Hg5Se2Te3 in R3m, #160 by PBE => volume 35 Å^3/atom
MgZn4O5 (magnesium zinc oxide) in C2/m, #12, (001)-plane biaxial strain: -1.5% by PBEsol => volume 9 Å^3/atom